amorphous SiO2 with 4.1 Si-CH3 per nm², etch step (*O)3Si(CH3) + H2O(g) → (*O)2Si(CH3)(OH) + *OH (H2O breaking the Si-O back bond), at the Si that starts bonded to O at 1.62, O at 1.64, O at 1.67 and C at 1.85 Å, whose 1.62 Å bond breaks, 1.45 nm² cell by r²SCAN+rVV10 (remark: one patch of a glass that a learned potential made; one site of one small amorphous model) => Si-O distance at the transition state (a bond that the reaction forms) 1.86 Å, O-H distance at the transition state (a bond that the reaction forms) 1.08 Å, scissile O–H bond length in the transition structure 1.41 Å, scissile Si–O bond length in the transition structure 1.83 Å, lower limit for the imaginary reaction-coordinate frequency of the activated complex 474 1/cm